Computed values

tetragonal PtNiSi₂ (P4mm) by GGA-PBE (remark: doubtful: it includes the strain energy of another functional's geometry) => ΔEf -0.4 eV atom⁻¹
trigonal ordered In₀.₇₅Ga₀.₂₅Se₀.₅S₀.₅ (P3m1) by PET-OMat-S+D3(BJ) (machine-learned potential) => ΔEf -0.5 eV atom⁻¹
rhombohedral Mn₃Fe₄ (R3̄m), (0001) surface, 11.2 Å thick by optB86b-vdW (remark: doubtful: it includes the strain energy of another functional's geometry) => surface energy σ 3.2 J m⁻²
orthorhombic Fe₂PtPd (Pmmm), (110) surface, 8.7 Å thick by DFT-LDA => density of states N(E) averaged over approximately EF ± 0.2 eV 1.004 states/eV per atom, highest spin magnetic moment among all atomic sites 2.902 μB